Computed values

- ZnO(0001) (wurtzite, hydroxylated, 5.6 bridging OH/nm²), surface O atom (bonded to 3 Zn, and to Ga of the adsorbate; level with the adsorbate-free surface's top heavy atom) beside the adsorbed product of the step O-H* + GaMe3 → O-GaMe2* + CH4, at a coverage of 0.92/nm²: r2SCAN+rVV10 (remark: the slab has an unscreened polarization field; the product may have lower forms) shortest bond length O-Zn 2.03 Å, longest bond length O-Zn 2.23 Å, bond length O-Ga (to the adsorbate) 1.89 Å